TASK on r²SCAN geometries gives N-doped Si₃Ge (P-4m2, 1.04% of Si sites substituted, 3.8×10²⁰ cm⁻³) (ordered alloy, periodic array of neutral dopants, site next to 4 Si, undoped r2SCAN lattice, site symmetry m, no SOC) (remark: not checked against measurements; another form is close in energy, and other methods may prefer it) a separation above the conduction band edge of the valley at 0.33 of the way from Γ to Z, undoped host of 0.254 eV and a shift on doping of the conduction valley located 0.33 of the way from Γ to Z relative to the conduction band minimum of -0.007 eV.